At the rigid-ion Morse (force field) level, Ti3SnO8 (space group Immm) (remark: doubtful: the cell and its end members may not have kept one structure) shows an energy relative to the composition-weighted average of SnO2 and TiO2 in their P42/mnm forms of 6.838 meV atom⁻¹.